Crystal	Symmetry	System	Functional	Remark	Root-mean-square displacement of the atoms from their lattice sites [Å]	Largest principal strain against the perfect crystal at equal volume (in any cell, uncertain by up to 2 points) [%]
CoSi	P213, cubic	boron atoms randomly occupying silicon lattice sites, starting from ferromagnetic order, with defects on 12% of silicon positions, or 6.2 out of 100 sites in the crystal	GGA-PBEsol	-	0.07	0.3
Mo3Si	Pm-3n, cubic	fluorine atoms randomly occupying molybdenum lattice sites, 6.2 defects per 100 lattice sites, i.e. 8% of the Mo sublattice	GGA-PBEsol	many defects may have changed form on relaxing	0.26	1.1
CoSi2	Fm-3m	randomly placed Al atoms on Si sites, 2.9 per 100 lattice sites, or 4% of the Si sites	GGA-PBEsol	-	0.03	0.3